Al5 Cu4 Ni1(101) in P4/mmm, 8.7 Å slab; mBEEF (remark: doubtful: it includes the strain energy of another functional's geometry); surface energy 1.55 J/m2
CsICl6 in R-3m, (11-20) surface, 20.0 Å film; mBEEF; electron affinity 5.12 eV